{"compound": "oxygen vacancy (V_O) close to the interface of arsenic-terminated GaAs(001) with Al2O3", "system": "2.5 Å into the amorphous Al2O3 from interface 1, the upper As-terminated (001) face of GaAs against Al2O3, total charge +1, reaction: H in the O vacancy → the vacancy + H on a nearby anion", "method": "r²SCAN + harmonic transition-state theory", "remark": "one path at one site in one model; the products have a lower arrangement; only H's modes are counted; no tunnelling; not checked against measurements", "kinetic isotope effect on the reverse rate, hydrogen over deuterium (at 125 °C)": 3.4, "kinetic isotope effect on the reverse rate, hydrogen over deuterium (at 400 °C)": 2.2}